DFT results

formula & space group & method & largest spin moment on one atom [μB] \\
\hline
K$_{5}$Mn$_{3}$O$_{6}$ & I-42d, tetragonal & PBE+U & 4.430 \\